Calculations on Ba2PdAg in P21/m with DFT-r2SCAN yield a magnetic moment of 0.00 μ_B/atom.
With DFT-r2SCAN, we obtain for monoclinic Rh₃Si₂Te₄ in P2₁/c a magnetic moment of 0.00 μ_B/atom.
Calculations on monazite-type BiPO₄ in P2₁/c with DFT-r2SCAN yield a magnetic moment of 0.00 μ_B/atom.
With DFT-r2SCAN, we obtain for monoclinic Ca₅Si₂N₆ in C2/c a magnetic moment of 0.00 μ_B/atom.
With DFT-r2SCAN, we obtain for double perovskite WMgBa₂O₆ in Fm3̄m a magnetic moment of 0.00 μ_B/atom.
Calculations on Zn2BeS3 in Imm2 with r2SCAN+rVV10 yield a magnetic moment of 0.00 μ_B/atom.
Calculations on hexagonal MgTlP₃O₉ in P6̄c2 with DFT-r2SCAN yield a magnetic moment of 0.00 μ_B/atom.
Calculations on tetragonal yttrium palladium germanide (YPd₂Ge₂) in I4/mmm with DFT-r2SCAN yield a magnetic moment of 0.00 μ_B/atom.
With r2SCAN+rVV10, we obtain for trigonal potassium lead chloride (K₂PbCl₆) in P3̄1m a magnetic moment of 0.00 μ_B/atom.
Calculations on tetragonal radium palladium phosphide (RaPd₂P₂) in P4/mmm with DFT-r2SCAN yield a magnetic moment of 0.00 μ_B/atom.
Calculations on rhombohedral zinc iridium fluoride (ZnIrF₆) in R3̄ with DFT-r2SCAN (remark: the magnetic order is undecided) yield a magnetic moment of 0.12 μ_B/atom.
Calculations on orthorhombic AgTe₃I in Pmna with r2SCAN+rVV10 yield a magnetic moment of 0.00 μ_B/atom.
With r2SCAN+rVV10, we obtain for ThNH in Pnma a magnetic moment of 0.00 μ_B/atom.
Calculations on rhombohedral magnesium iridium hydride (Mg₂IrH₇) in R3̄m with DFT-r2SCAN yield a magnetic moment of 0.00 μ_B/atom.
With DFT-r2SCAN, we obtain for rhombohedral Ac₄NaAsTe₄ in R3̄m a magnetic moment of 0.00 μ_B/atom.
With DFT-r2SCAN, we obtain for cubic Sm-Pd-In compound SmPd₄In₃ in Im3̄m (remark: 4f moments left out) a magnetic moment of 0.00 μ_B/atom.
Calculations on triclinic cesium niobium oxide (Cs₈Nb₂O₉) in P1̄ with DFT-r2SCAN yield a magnetic moment of 0.00 μ_B/atom.
With DFT-r2SCAN, we obtain for orthorhombic ErNa₂I₄F in Immm (remark: 4f moments left out) a magnetic moment of 0.00 μ_B/atom.
With DFT-r2SCAN, we obtain for hexagonal cesium lithium fluoride (CsLi₃F₄) in P6̄2c a magnetic moment of 0.00 μ_B/atom.
With DFT-PBE, we obtain for tetragonal Th-Ga compound Th₃Ga₂ in P4/mbm a magnetic moment of 0.00 μ_B/atom.
With DFT (LDA), we obtain for tetragonal praseodymium iron aluminum silicide (Pr₂FeAl₄Si₂) in I4/mmm (remark: 4f moments left out) a magnetic moment of 0.00 μ_B/atom.
With DFT-PBEsol, we obtain for orthorhombic thallium vanadium oxide (TlVO₃) in Pbcm a magnetic moment of 0.00 μ_B/atom.
Calculations on tetragonal thallium lanthanum telluride (TlLaTe₄) in P4/nbm with r2SCAN+rVV10 yield a magnetic moment of 0.00 μ_B/atom.
With r2SCAN+rVV10, we obtain for H-LaBO3 in P21/m a magnetic moment of 0.00 μ_B/atom.